Relaxed structures from a DFT study of Ni on Mg's site in MgO (Fm-3m)

They can include metastable forms, forms that only their symmetry keeps from distorting, and reference structures, such as a clean host or a free molecule. Many lattices were held, and may come from another functional. Learned potentials proposed many of the starting structures, and made any amorphous part.

A supercell with the defect (79 Mg, 1 Ni and 80 O atoms, charge -1, net moment 1 μB), relaxed in HSE06:
160
Lattice="4.2038 8.4076 -8.4076 8.4076 8.4076 4.2038 8.4076 -8.4076 4.2038" pbc="T T T"
Mg 4.203 6.33 -6.336
O 6.304 6.302 -6.305
Mg 6.266 8.41 -6.324
O 8.407 8.408 -6.302
O 8.406 2.105 -4.205
Mg 10.55 2.087 -4.205
O 2.102 4.204 -4.204
Mg 4.202 4.204 -4.205
O 6.307 4.201 -4.202
Mg 8.411 4.201 -4.206
O 10.497 4.225 -4.205
O 4.204 6.291 -4.187
Mg 6.298 6.307 -4.207
O 8.403 6.307 -4.205
Mg 10.502 6.309 -4.206
O 6.314 8.408 -4.188
Mg 8.397 8.407 -4.208
O 10.507 8.408 -4.204
O 8.402 10.508 -4.205
Mg 10.502 10.505 -4.206
O 10.497 12.59 -4.205
Mg 6.306 0 -2.102
O 8.406 0 -2.1
Mg 10.55 0.001 -2.122
O 2.098 2.104 -2.103
Mg 4.196 2.097 -2.096
O 6.306 2.1 -2.102
Mg 8.416 2.097 -2.108
O 10.514 2.104 -2.102
Mg 12.612 2.08 -2.132
O 14.709 2.105 -2.101
O 4.203 4.199 -2.1
Mg 6.306 4.201 -2.102
O 8.408 4.199 -2.104
Mg 10.516 4.203 -2.106
O 12.612 4.224 -2.087
Mg 14.708 4.204 -2.105
O 6.306 6.301 -2.102
Mg 8.406 6.299 -2.105
O 10.509 6.309 -2.104
Mg 12.611 6.309 -2.094
O 14.715 6.311 -2.1
Mg 6.306 8.408 -2.102
O 8.409 8.408 -2.108
Mg 10.51 8.408 -2.103
O 12.614 8.407 -2.103
Mg 14.718 8.408 -2.1
Mg 8.406 10.516 -2.105
O 10.509 10.506 -2.104
Mg 12.611 10.505 -2.094
O 14.715 10.504 -2.1
Mg 10.516 12.612 -2.106
O 12.612 12.589 -2.087
Mg 14.708 12.61 -2.105
O 12.611 -0.001 -1.966
Mg 6.304 -2.102 -0.002
O 8.408 -2.098 -0.005
Mg 10.517 -2.098 -0.003
O 2.155 0.001 0.001
Mg 4.201 0 0
O 6.306 0 -0.001
Mg 8.414 0 -0.008
O 10.498 0 0.016
Mg 12.611 0 0.027
Mg 2.063 2.088 0
O 4.204 2.106 0
Mg 6.305 2.102 -0.002
O 8.408 2.098 -0.006
Mg 10.517 2.099 -0.003
O 12.611 2.116 0.017
Mg 14.705 2.1 -0.002
Mg 4.201 4.201 0.003
O 6.304 4.201 -0.001
Mg 8.409 4.204 0.001
O 10.509 4.203 0
Mg 12.61 4.203 0
O 14.715 4.206 0.001
Mg 16.819 4.207 -0.002
Mg 6.313 6.308 0.003
O 8.408 6.292 -0.017
Mg 10.502 6.308 0.004
O 12.611 6.309 0.005
Mg 14.714 6.306 0.002
O 16.814 6.302 -0.001
Mg 18.957 6.321 0
Mg 8.409 8.408 -0.029
O 10.52 8.408 -0.015
Mg 12.606 8.408 0.007
O 14.713 8.407 0.001
Mg 16.818 8.408 0
O 18.864 8.406 -0.001
Mg 10.502 10.507 0.003
O 12.611 10.506 0.005
Mg 14.714 10.51 0.002
O 8.407 8.409 1.965
O 4.204 -4.204 2.102
Mg 6.311 -4.203 2.105
O 8.407 -4.182 2.087
Mg 10.504 -4.203 2.105
Mg 4.193 -2.098 2.097
O 6.303 -2.097 2.1
Mg 8.408 -2.097 2.095
O 10.51 -2.098 2.104
Mg 12.613 -2.108 2.105
Mg 6.301 0 2.1
O 8.404 0 2.103
Mg 10.509 0 2.103
O 12.61 0 2.108
Mg 4.195 2.099 2.097
O 6.304 2.096 2.099
Mg 8.408 2.098 2.094
O 10.51 2.098 2.104
Mg 12.612 2.108 2.106
O 14.713 2.106 2.102
O 4.204 4.204 2.102
Mg 6.311 4.203 2.105
O 8.407 4.182 2.087
Mg 10.503 4.205 2.106
O 12.611 4.208 2.104
Mg 14.713 4.207 2.102
O 16.816 4.208 2.1
O 6.309 6.303 2.101
Mg 8.407 6.328 2.132
O 10.506 6.303 2.101
Mg 12.602 6.311 2.108
O 14.713 6.307 2.102
Mg 16.824 6.31 2.096
O 18.921 6.303 2.102
Mg 10.472 8.408 2.12
O 12.613 8.407 2.1
O 8.408 -6.152 4.203
Mg 8.407 -4.166 4.203
O 10.523 -4.183 4.204
O 8.408 -2.089 4.204
Mg 10.517 -2.098 4.206
O 12.617 -2.101 4.205
Mg 8.407 0 4.204
O 10.511 0 4.204
Mg 12.621 0 4.208
O 14.705 0 4.188
O 8.407 2.089 4.204
Mg 10.517 2.098 4.206
O 12.617 2.1 4.206
Mg 14.721 2.1 4.207
O 16.815 2.116 4.188
Mg 8.408 4.166 4.205
O 10.522 4.182 4.205
Mg 12.608 4.207 4.207
O 14.712 4.206 4.203
Mg 16.817 4.203 4.205
O 8.409 6.15 4.205
Mg 10.468 6.32 4.206
O 12.613 6.302 4.204
Ni 8.409 8.406 4.197
Mg 12.621 -2.098 6.311
O 12.611 -0.001 6.301
Mg 14.754 0.001 6.324
Mg 12.621 2.098 6.311
O 14.715 2.103 6.306
Mg 16.817 2.077 6.337
